compound	case	method	remark	reaction energy for filling the oxygen vacancy with ½N₂ (charge state 0 → -1, Fermi level at the CBM, negative if favorable) [eV]	reaction energy for filling the oxygen vacancy with ½N₂ (charge state +2 → -1, Fermi level at the CBM, negative if favorable) [eV]
O-site N dopant in amorphous InGaZnO (In/Ga/Zn = 1/1/2)	mean across sites	HSE06 (relaxed in HSE06)	a learned potential made the glass; not checked against measurements, and a related check on crystals missed	0.24	-0.29
substitutional N on the O site in amorphous Ga-Zn-O (Ga:Zn = 5:1)	3-fold O site, pre-defect bonds to Ga of 1.83/1.84/1.92 Å	HISS	a learned potential made the glass; not checked against measurements, and a related check on crystals missed; one site in one model	-1.25	-4.72